Calculated properties

We ran r2SCAN molecular dynamics on one impact of a neutral 15 eV Ar atom on chlorinated monoclinic HfO2(-111) with 2.3 terminal and 6.9 bridging Cl per nm² (incident along the normal, aimed at a point 0.1 Å from the highest atom, which is Cl, on a line that passes 0.07 Å from Cl 2.1 Å above the top and 0.70 Å from Hf 0.2 Å below the top, slab at 0 K) (remark: the total energy wasn't well conserved; one trajectory, not a mean) and found that its greatest recoil energy of any of the slab's O atoms is 0.48 eV, its greatest recoil energy of any of the slab's Hf atoms is 3.85 eV and its greatest recoil energy of any of the slab's Cl atoms is 7.39 eV.